## Pt(111) with one fcc-bound O atom per four top-layer Pt atoms (2×2 periodicity), surface Pt atom (bonded to 9 Pt, and to C of the adsorbate; 1.0 Å below the adsorbate-free surface's top heavy atom) beside the adsorbed product of the step RuCp2 → C10H9Ru* + H* (RuCp2 dissociates at a C-H bond of a ring), θ = 0.94 nm⁻²
PBEsol ΔSCF on r2SCAN+rVV10 geometries results
remark: its lab check passed, but had no case like this; the program warned about the relaxation's electronic state; the product may have lower forms
Pt 4f7/2 core-level binding energy (CLBE, Fermi-level reference, aligned to one measured peak): 71.64 eV
ΔBE(Pt 4f7/2) vs. the substrate peak: 0.58 eV